Compound & Symmetry & Theory & Remark & net magnetization [Bohr magnetons per atom] \\
\hline
PaRuSn & C2/m, monoclinic & r2SCAN & - & 0.00 \\
InGa2S3 & Cm & HSE06 & - & 0.00 \\
ScCd7 & Cmcm & r2SCAN & - & 0.00 \\
Mg$_3$PdPt$_2$ & P4/mmm, tetragonal & r2SCAN & - & 0.00 \\
La$_6$YI & P$\bar{6}$m2, hexagonal & r²SCAN+rVV10 & - & 0.20 \\
Ba$_2$Pt$_2$I & P6$_3$/mmc, hexagonal & r²SCAN+rVV10 & the magnetic order is undecided & 0.04 \\
La$_4$Ac$_2$B$_2$N$_7$ & C2/m, monoclinic & LDA & - & 0.00 \\
Ta$_3$W$_5$ReRu & P4mm, tetragonal & r2SCAN & - & 0.00 \\